Calculated properties

dimer-reconstructed Ge(100)-(2×1) surface with each dimer atom capped by one I, etch step (*Ge)2(*GeI)GeI + Cl2(g) → (*Ge)2GeICl + *GeICl (Cl2 breaking the Ge-Ge dimer bond), cell area 1.28 nm² by r2SCAN+rVV10 (remark: not checked against measurements) => adsorption energy before reaction (negative if bound) -0.27 eV, reaction energy (from the separated reactants to the product) -0.41 eV, reaction energy (from the separated reactants to the product, at the best site found) -0.77 eV
α-cristobalite SiO2(101) with 4.9 single silanols per nm², etch step (*O)SiF(CH3)2 + HF(g) → *OH + SiF2(CH3)2(g) (HF breaking the last Si-O back bond), 1.63 nm² cell by HSE06-D3(BJ)//r2SCAN+rVV10 with a CCSD(T) cluster correction (remark: not checked against measurements) => adsorption energy before reaction (negative if bound) -0.62 eV, reaction energy (from the separated reactants to the separated products) 0.06 eV, reaction energy (from the separated reactants to the adsorbed products, before desorption) -0.43 eV, desorption energy of the gaseous product 0.49 eV